Computed values

[DFT (r2SCAN)] Zr3NbAl2C2 (P3m1, No. 156), -1% biaxial strain in the (0001) plane: N(E) within ~0.2 eV of EF = 0.353 states/eV per atom, elastic strain energy = 2.946 meV atom⁻¹, average in-plane stress (σxx + σyy)/2 (tensile > 0) = -2.941 GPa
[v2-sregTM] AlVSe4 (P2/m, No. 10), on the lattice of AlTaSe4: N(E) within ~0.2 eV of EF = 0.513 states/eV per atom, degree of spin polarisation around EF = 44.63 %, largest on-site spin moment = 0.790 Bohr magnetons
[MS-PBEl] Pt4S (P-42_1c, No. 114) (remark: doubtful: the average over energy may be far from the value at the Fermi level itself, and can even change the other way): N(E) within ~0.2 eV of EF = 0.486 states/eV per atom
[SCAN] Nb6AlGa (Pm-3, No. 200), on the lattice of Nb6AlSn: N(E) within ~0.2 eV of EF = 1.399 states/eV per atom
[SOGGA] CdSnGePAs (P1): N(E) within ~0.2 eV of EF = 0.105 states/eV per atom
[hybrid DFT (HSE06)] Ga3AsBi2 (P4/mmm, No. 123), on the lattice of Ga3PBi2: N(E) within ~0.2 eV of EF = 0.421 states/eV per atom
[LAK] Hf2Zr2Al3 (P6/mmm, No. 191), -1% biaxial strain in the (0001) plane: N(E) within ~0.2 eV of EF = 0.446 states/eV per atom
[MS-PBEl] ScHfIrCo (F-43m, No. 216), +1% biaxial strain in the (110) plane: N(E) within ~0.2 eV of EF = 0.330 states/eV per atom, Fermi-surface average of vF = 4.863 10⁵ m/s, degree of spin polarisation around EF = 63.31 %, largest on-site spin moment = 1.408 Bohr magnetons
[DFT-PBEsol] TiRhPdGa (F-43m, No. 216): N(E) within ~0.2 eV of EF = 0.872 states/eV per atom, Fermi-surface average of vF = 2.683 10⁵ m/s
[DFT (r2SCAN)] YRu3Si2 (P6/mmm), +2% biaxial strain in the (10-10) plane, other dimensions held (remark: doubtful): N(E) within ~0.2 eV of EF = 0.921 states/eV per atom
[hybrid DFT (HSE06)] FeMn2PtNi4 (Pmmm, No. 47) (remark: not the ground state; doubtful: it relaxed to a cell whose proportions differ from the given one's by over 8%): N(E) within ~0.2 eV of EF = 0.267 states/eV per atom, degree of spin polarisation around EF = -12.40 %, largest on-site spin moment = 4.077 Bohr magnetons
[DFT (r2SCAN)] Hf2PdNi3Al2 (P3m1, No. 156), -1% uniaxial strain along [11-20]: N(E) within ~0.2 eV of EF = 0.558 states/eV per atom, elastic strain energy = 0.838 meV atom⁻¹, stress along the uniaxial loading direction (positive for tension) = -1.792 GPa
[rev-vdW-DF2] HfZrTiSe6 (P312, No. 149), +1.5% biaxial strain in the (0001) plane: N(E) within ~0.2 eV of EF = 0.159 states/eV per atom, elastic strain energy = 3.798 meV atom⁻¹, average in-plane stress (σxx + σyy)/2 (tensile > 0) = 1.806 GPa
[r2SCAN+SOC] Co2NiGa (P4/mmm, No. 123), on the lattice of Pt2NiGa: N(E) within ~0.2 eV of EF = 0.717 states/eV per atom, largest on-site spin moment = 1.852 Bohr magnetons, magnitude of the largest atomic orbital magnetic moment = 0.074 Bohr magnetons
[r2SCAN+rVV10] TiPtAl2 (P4/mmm, No. 123): N(E) within ~0.2 eV of EF = 0.337 states/eV per atom, Fermi-surface average of vF = 4.411 10⁵ m/s
[DFT (r2SCAN)] Ta3Ni4Cu (Pmmm, No. 47): N(E) within ~0.2 eV of EF = 0.840 states/eV per atom
[DFT (r2SCAN)] CaSc2Pt3 (P4/mmm, No. 123), +3% uniaxial strain along [001], other dimensions held: N(E) within ~0.2 eV of EF = 0.517 states/eV per atom, elastic strain energy = 7.570 meV atom⁻¹, stress along the uniaxial loading direction (positive for tension) = 4.489 GPa
[hybrid DFT (HSE06)] LuFeZn4 (F-43m, No. 216) (remark: doubtful: the run may have ended in a false, metastable or unconverged electronic or spin state): N(E) within ~0.2 eV of EF = 0.421 states/eV per atom, degree of spin polarisation around EF = -41.52 %, largest on-site spin moment = 2.955 Bohr magnetons
[DFT (LDA)] BaCuSO (Pmmm, No. 47), +1.5% uniaxial strain along [001], other dimensions held: N(E) within ~0.2 eV of EF = 0.442 states/eV per atom, Fermi-surface average of vF = 4.146 10⁵ m/s
[DFT (LDA)] Ni7Cu2 (P-31m, No. 162): N(E) within ~0.2 eV of EF = 1.566 states/eV per atom, degree of spin polarisation around EF = -70.06 %, largest on-site spin moment = 0.503 Bohr magnetons
[MN15-L] NiAgBi4 (P4/mmm, No. 123), on the lattice of NiAgIn4: N(E) within ~0.2 eV of EF = 0.296 states/eV per atom
[DFT-PBEsol] Mn7Fe (I4/mmm, No. 139): N(E) within ~0.2 eV of EF = 1.335 states/eV per atom, degree of spin polarisation around EF = -8.06 %, largest on-site spin moment = 1.342 Bohr magnetons
[optB88-vdW] TiNi2Pt (P4/mmm, No. 123), +1.5% biaxial strain in the (001) plane (remark: doubtful: the average over energy may be far from the value at the Fermi level itself, and can even change the other way): N(E) within ~0.2 eV of EF = 0.482 states/eV per atom
[DFT (r2SCAN)] CrNi3 (Pmmm), +0.5% biaxial strain in the (001) plane: N(E) within ~0.2 eV of EF = 1.069 states/eV per atom, Fermi-surface average of vF = 2.421 10⁵ m/s, degree of spin polarisation around EF = 41.14 %, largest on-site spin moment = 2.517 Bohr magnetons, elastic strain energy = 1.428 meV atom⁻¹, average in-plane stress (σxx + σyy)/2 (tensile > 0) = 2.605 GPa